Simulation summary

Zn2HfO4 (C2/m) was studied in DD-r2SCANH with spin-orbit coupling, where its difference between the lowest direct and fundamental band gaps (E_dir − E_g) in DD-r2SCANH equals 0.00 eV.

Interstitial Li in Hg3ZnS4 (P-43m) was studied in a hydrogen-like model (on r2SCAN+rVV10's band mass) (remark: a hydrogen-like estimate), where its defect donor level below the conduction band edge equals 0.00 eV and its min(E_T − E_V, E_C − E_T) for the deepest defect level equals 0.00 eV.